[r2SCAN] Sm3Rh2Ge3 [Cmcm, orthorhombic]: K0 = 101 GPa
[r2SCAN+rVV10] AgAlO2 [P63/mmc, hexagonal]: density ρ = 6.35 g/cc, energy relative to competing phases = -59 meV/atom, cohesive energy (E_coh) = 5.38 eV per atom
[r2SCAN] PuNi3-type YIr3 (01-15): vacuum work function = 4.2 eV
[DD-r2SCANH with spin-orbit coupling] Ag2Al2SeS3 [C2, monoclinic]: lowest direct band-to-band transition energy minus band gap in DD-r2SCANH = 0.01 eV
[HSE06] Al8As7P [F-43m, cubic]: minimum site-exchange energy of two unlike atoms = 4.48 eV
[r2SCAN] HfPdAu2 [Pmmn]: ΔEf = -0.6 eV per atom
[r2SCAN+U] CaWO4 [I41/a], (001) surface: ionization energy = 7.9 eV
[r2SCAN+rVV10] Ta3Ru5B2 [P4/mbm], (211) surface: surface energy σ = 3.6 J/m2